crystal & space group & functional & remark & result \\
\hline
Sc2OsTl & P4/mmm & r2SCAN & - & density ρ 10.19 g/cc; cohesive energy 5.06 eV/atom; electronic density of states at the Fermi level N(E_F) 0.31 per eV per atom \\
AgIn3As2Te2 & Pmc21 & r²SCAN+rVV10 & - & magnetization M 0.00 μB per atom \\
KAl(CO3)(OH)2 & Cmcm & HSE06 & - & computed electronic band gap 7.02 eV \\
CsReF6 & P-1, triclinic & a test of r²SCAN+rVV10's magnetic order (no splitting calculated) & - & average altermagnetic spin splitting (HSE06) 0.000 eV \\
Tm2BeSiO6 & P2_1/c, monoclinic & PBE & 4f moments left out & magnetization M 0.00 μB per atom \\
Mg2CoF6 & P4_2/mnm, tetragonal & r²SCAN+U & the magnetic order is undecided & magnetization M 0.33 μB per atom \\
NaCuS & P4/nmm, tetragonal & PBE & - & formation enthalpy -0.62 eV/atom \\
RbNaCdO2 & C2/c, monoclinic & r2SCAN & - & atomic volume 18.0 Å^3/atom \\